Simulation summary

compound & symmetry & case & method & remark & result & measured \\
\hline
ordered Si0.5Ge0.5 & No. 44 & - & HSE06 hybrid DFT & - & calculated E_gap 1.03 eV & Si0.5Ge0.5 (alloy, amorphous): optical gap 1.43 eV (film, hydrogenated a-Si,Ge:H, about 50 at.% Ge, magnetron sputtered, Tauc plot) \\
FeB & - & (010) surface slab, ~7 Å thick & DFT (PBE) & doubtful & electron spin polarization in an energy window around EF -52.01 % & - \\